Calculated properties

According to r2SCAN (Freysoldt), Al₁₂Ga₃₆N₄₈:O has a depth of the thermodynamic transition level ε(+/−) of -0.595 eV and a U_eff of 1.26 eV.